{"formula": "Y2NiTe6", "sg": "#38", "case": "wavelength: 633, thickness: 10", "xc": "DFT (PBEsol)", "CIELAB chroma C*ab": 6, "α_sol (flat surface) [%]": 41, "luminous transmittance T_lum at a film thickness of 10 nm [%]": 39, "width of the photon-energy interval showing hyperbolic behaviour [eV]": 1.23}
{"formula": "tin(II) tungstate (SnWO4)", "sg": "#88", "xc": "r²SCAN with independent particles and HSE06's gap, at 589 nm", "birefringence Δn at 589 nm for a photon energy below the direct gap": 0.178, "n at 589 nm (for ħω < direct Eg)": 2.47}
{"formula": "LiSr2PdH6", "sg": "#123", "xc": "r2SCAN meta-GGA", "formation enthalpy [eV per atom]": -0.59}
{"formula": "TaBeB", "sg": "Pmmm", "xc": "r2SCAN meta-GGA", "magnetic moment [μB per atom]": 0.00}